First-principles data

We ran harmonic transition-state theory on RPBE//rev-vdW-DF2 on the reaction Ru(CH3)Cp(CO)2* → Ru(CH2)Cp(CO)2* + H* on Ru(0001) precovered with 7.5 NH per nm² (slab cell with a surface area of 1.59 nm²) (remark: the layer has a lower arrangement that the search missed; may be too fast, as any rise to the separated fragments isn't counted) and found that its log10 of the reaction probability per collision from the gas (300 °C, if the layer doesn't block it) is -22.1.